Simulation summary

[PBEsol] P at the symmetric tilt GB in hcp Ru with boundary plane (10-13) and tilt axis [1-210], boundary loaded with 1.5 solute atoms per nm² (remark: the same calculation in r2SCAN missed its lab check): minimum segregation energy over all sites, relative to the most stable bulk Ru site (negative if bound) = -1.08 eV